Within r²SCAN, orthorhombic HfPtZn₂ (Cmcm) is found to have a Hf 5d PDOS at EF (states/eV/Hf atom) of 0.53, a Pt 5d PDOS at EF (states/eV/Pt atom) of 0.13 and a Zn 3d PDOS at EF (states/eV/Zn atom) of 0.008. Within r²SCAN+U, trigonal Rb₃BaNi₂F₉ (P3̄m1) is found to have a distance to the convex hull of 60 meV per atom and a ρ of 4.50 g/cm³. tetragonal Hf₃Fe₂ (P4/mmm) was studied in r²SCAN, where its elastic stiffness C11 equals 253 GPa, its elastic stiffness C12 equals 71.2 GPa, its elastic stiffness C13 equals 82.4 GPa, its elastic stiffness C33 equals 234 GPa, its elastic stiffness C44 equals 60.0 GPa and its elastic stiffness C66 equals 57.3 GPa. Within r²SCAN+U, triclinic FeGeF₆ (P1̄) is found to have an elastic stiffness C45 of -8.3 GPa, an elastic stiffness C46 of -6.7 GPa and an elastic stiffness C56 of -4.9 GPa. tetragonal Y₂RuInC (P4/mmm) was studied in r²SCAN, where its bulk modulus B0 equals 113 GPa. Within r²SCAN+rVV10, K3La2YS6 (C2/m) is found to have a ⟨V_Bader⟩(K) of 21.2 Å^3, a ⟨V_Bader⟩(La) of 21.3 Å^3, a ⟨V_Bader⟩(Y) of 14.8 Å^3 and a ⟨V_Bader⟩(S) of 35.1 Å^3. Within r²SCAN+rVV10, triclinic C₁₂H₁₆B₂CaO₆ (P1̄) is found to have a n(O 2p) per atom summed over filled states of 5.0 and an oxygen 2p band centre (filled states only, valence band top at zero) of -3.77 eV. Within r²SCAN+rVV10, CsGdCdSe3 (Cmcm) is found to have a ⟨μ_spin(Gd)⟩ including induced moments of 7 Bohr magnetons.